orthorhombic Ge5Si (Imm2), +0.75% biaxial strain in the (001) plane by mBJ -> hole mass (harmonic mean over directions) 0.141 m_e
monoclinic MgCdZn2O4 (Cm) by DFT-PBE -> hole mass (harmonic mean over directions) 0.540 m_e
α-Ga2O3, +2.4% uniaxial strain along [11-20], other dimensions held by vdW-DF-cx (remark: doubtful) -> hole mass (harmonic mean over directions) 1.374 m_e
zinc-blende AlP (F-43m), +1.5% shear strain between [110] and [001] by PBE+D3 -> hole mass (harmonic mean over directions) 0.349 m_e
hexagonal HfS2 (P63mc) by PBE+D3(BJ) -> hole mass (harmonic mean over directions) 0.743 m_e
monoclinic InScAl2O6 (Cm) by DFT-r2SCAN -> hole mass (harmonic mean over directions) 2.214 m_e
trigonal ScInN2 (P3m1), at 5 GPa by DFT-PBEsol (remark: doubtful) -> hole mass (harmonic mean over directions) 1.540 m_e, elastic constant C33 146.5 GPa, Poisson's ratio (Hill average) 0.373, longitudinal speed of sound in a polycrystal 6.200 km/s
CsYCdSe3 (Cmcm), +3.6% shear strain between [010] and [001] by DFT-r2SCAN -> hole mass (harmonic mean over directions) 0.523 m_e
ZrSi3C4 (P3m1) by GFN1-xTB (tight binding) -> hole mass (harmonic mean over directions) 1.313 m_e
orthorhombic Pb2ZrTiO6 (Pmm2), started as Pmm2 by DFT-PBEsol (remark: doubtful) -> hole mass (harmonic mean over directions) 0.519 m_e
tetragonal Cu2InAlTe4 (I-4), +2.4% uniaxial strain along [110] by r2SCAN+rVV10 -> hole mass (harmonic mean over directions) 0.217 m_e
NaCuNb2O6 (R3) by AM05 (remark: doubtful) -> hole mass (harmonic mean over directions) 3.637 m_e